Computed values

Formula  Symmetry  Theory  Result
monoclinic In7Co2Mg3  C2/c, No. 15  DFT (r2SCAN)  3d-projected electron count per Co site in the occupied bands 8.1; occupied Co 3d band center relative to the Fermi level -1.60 eV; 5s-projected electron count per In site in the occupied bands 1.2; occupied In 5s band center relative to the Fermi level -5.82 eV; 5p-projected electron count per In site in the occupied bands 2.4; occupied In 5p band center relative to the Fermi level -3.34 eV
orthorhombic Sn2Au3Ge  Cmc21, No. 36  DFT (r2SCAN)  DOS at EF with SOC 0.41 per eV per atom
triclinic YAsS4  P-1, No. 2  r2SCAN+rVV10 shifted to the HSE06 gap  computed E_onset − Eg 0.36 eV; direct absorption onset at α = 10 μm⁻¹ 3.45 eV; direct-transition absorption coefficient α(589 nm) 0.00 per μm; ideal solar cell efficiency for a 0.5 μm thick absorber with direct absorption only 9.1 %
CuMnFeO4  P4122  r2SCAN+U  distance between the nearest manganese and oxygen atoms 1.92 Å; distance between the nearest copper and oxygen atoms 2.02 Å; distance between the nearest iron and oxygen atoms 2.02 Å